Simulation summary

Sc4RhPd2Ga (R-3m), Al substituting for Ga, 1 in 4 / optPBE-vdW / density of states within about 0.4 eV of the Fermi energy: 0.657 states/eV per atom
Ga5Al3As8 (R3m), Si substituting for Al (site 2 of 3), 1 in 9 / r2SCAN meta-GGA / lattice parameter along the a axis: 4.021 angstrom / length of lattice vector c: 78.26 angstrom / average nearest-neighbor distance at the 4-coordinate dopant site: 2.404 angstrom / relative change in volume per atom: 0.063 %
cubic Nb3Te (Pm-3n, no. 223), phosphorus-for-tellurium substitution (P_Te), site fraction 1/8 / r2SCAN meta-GGA / lattice parameter along the a axis: 5.243 angstrom / average nearest-neighbor distance at the 12-coordinate dopant site: 2.862 angstrom / relative change in volume per atom: -1.487 %
BaGaAlTe4, slab cut parallel to the (100) plane, ca. 8 Å thick, in the ordered crystal's own setting / HSE06 hybrid DFT / calculated energy gap: 2.4 eV
orthorhombic MnFeNi2 (Pmmm, no. 47), (110) slab, d_slab = 8.1 Å / r2SCAN meta-GGA (remark: not the ground state) / density of states within about 0.2 eV of the Fermi energy: 0.636 states/eV per atom / DOS spin polarization near E_F: -55.22 % / largest atomic spin magnetic moment: 3.840 μ_B
hexagonal K2NaBi (P63/mmc, no. 194), neutral vacancy on the bismuth sublattice (V_Bi), simulation box of 32 atoms / r²SCAN+rVV10 / calculated largest gap near E_F: 0.259 eV / calculated gap between the highest occupied and lowest unoccupied levels: 0.000 eV
orthorhombic Ca2Ir4InGe3 (C222, no. 21), platinum-for-iridium substitution (Pt_Ir) (site 1 of 3), site fraction 1/12 / HSE06 hybrid DFT / density of states within about 0.4 eV of the Fermi energy: 0.336 states/eV per atom
tetragonal BeCu2SnTe4 (I-4, no. 82), sulfur-for-tellurium substitution (S_Te), site fraction 1/16 / evGW0@r²SCAN / calculated largest gap near E_F: 0.480 eV / calculated gap between the highest occupied and lowest unoccupied levels: 0.480 eV
orthorhombic CuAlSSe (I212121, no. 24), phosphorus-for-sulfur substitution (P_S), site fraction 1/8 / vdW-DF2 / total spin magnetic moment of the cell: 0.927 μ_B / largest atomic spin magnetic moment: 0.142 μ_B
BaTiO3 (C2221) / HSE06 hybrid DFT / calculated largest gap near E_F: 3.655 eV / calculated gap between the highest occupied and lowest unoccupied levels: 3.655 eV [observed: BaTiO3 (tetragonal, P4mm): band gap = 3.3 eV]
rhombohedral Ti3Nb3Ir2 (R32, no. 155), neutral iridium on the titanium site (Ir_Ti), simulation box of 32 atoms / HSE06 hybrid DFT / density of states within about 0.4 eV of the Fermi energy: 0.569 states/eV per atom
rhombohedral Ga2Al3 (R-3m, no. 166), (10-11) slab, d_slab = 10.0 Å / vdW-DF-C09 / density of states within about 0.2 eV of the Fermi energy: 0.410 states/eV per atom
trigonal Ba3Hf2VO9 (P-3m1, no. 164) / r2SCAN meta-GGA (remark: doubtful) / density of states within about 0.4 eV of the Fermi energy: 0.109 states/eV per atom
monoclinic Sb8Se3 (C2/m, no. 12) / r²SCAN+rVV10 / atomic volume: 29 Å³ per atom
monoclinic MgBiS2Br (C2/m, no. 12) / DFT (PBEsol) / Voigt–Reuss–Hill shear modulus: 25.74 GPa / Young's modulus E in the Hill approximation: 64.52 GPa / isotropic Poisson ratio (VRH): 0.253 / longitudinal sound velocity v_l (polycrystalline): 3.797 km/s / shear sound speed (polycrystalline): 2.183 km/s
trigonal MgY2S3 (P-3m1, no. 164), neutral vacancy on the sulfur sublattice (V_S) (next to 6 Y), 24-atom supercell, referenced to the pure elements / DFT (PBEsol) / formation energy: 4.6 eV
cubic Cu6CrO8 (Fm-3m, no. 225) / DFT (PBEsol) / lattice parameter along the a axis: 8.965 angstrom
tetragonal BeCdGe2As4 (I-4, no. 82), neutral interstitial lithium (Li_i), 32-atom supercell, referenced to the pure elements / r²SCAN+rVV10 (remark: doubtful: it includes the strain energy of another functional's geometry) / formation energy: -0.1 eV
tetragonal BaCrS2 (P4/nmm, no. 129), copper-for-chromium substitution (Cu_Cr), site fraction 1/8 / r²SCAN+rVV10 / total spin magnetic moment of the cell: 3.047 μ_B / largest atomic spin magnetic moment: 3.358 μ_B
orthorhombic TaRh2 (Cmmm, no. 65), (010) slab, d_slab = 6.0 Å / optB88-vdW / surface energy: 2.9 J/m²
cubic BaSnF6 (Fm-3m, no. 225), neutral interstitial copper (Cu_i), simulation box of 32 atoms / MS-B86bl / calculated gap between the highest occupied and lowest unoccupied levels: 1.196 eV
hexagonal Y3InN2 (P63/mmc, no. 194), gadolinium-for-yttrium substitution (Gd_Y) (6-fold site), site fraction 1/18 / DFT (PBEsol) / lattice parameter along the a axis: 3.471 angstrom / length of lattice vector c: 21.29 angstrom / average nearest-neighbor distance at the 6-coordinate dopant site: 2.489 angstrom / relative change in volume per atom: 0.242 %
LaZnSi (P63/mmc), Ge substituting for Si, 1 in 12 / r2SCAN meta-GGA / substitution energy: -0.2 eV
hexagonal Sc6RuTeSe (P-6, no. 174) / PET-OMAD-S (machine-learned potential) / atomic volume: 20 Å³ per atom